Calculated properties

With BEEF-vdW on rescaled rev-vdW-DF2 geometries, we obtain for C out-diffusion at the Al-terminated θ-CuAl2(001) surface (1.4 × 10¹⁴ C atoms/cm², migration from the most favorable site 2.15–4.3 Å deep to the most favorable one no deeper than 2.15 Å) (remark: not checked against measurements) an overall classical barrier height (ZPE excluded) of 0.53 eV.